Computed values

optB88-vdW//rev-vdW-DF2 predicts that the reaction Me-amd* + NH3* → HMe-amd* + NH2* on Ru(10-11) (HMe-amd: N,N'-dimethylacetamidine, Me-amd: N,N'-dimethylacetamidinate) (remark: not checked against measurements) has a ΔEr (each adsorbed species calculated separately) of 0.02 eV.